Computed values

Calculations on GaAl2InP3Sb (space group Imm2, No. 44) with r2SCAN yield an electron effective mass of 0.25 m_e.

With PBEsol, we obtain for TiSi (space group P4/mmm, No. 123) a volume of 14 Å³/atom.